{"compound": "Al2CuSbSe2", "space_group": "I-4m2, no. 119", "method": "DFT (PBEsol)", "remark": "doubtful: the gap is so narrow that the bands may be crossed or inverted", "calculated band gap Eg [eV]": 0.1}
{"compound": "GeMg2Se4", "space_group": "Fd-3m, no. 227", "method": "DFT-LDA", "remark": "doubtful: it includes the strain energy of another functional's geometry", "E_form [eV/atom]": -0.7}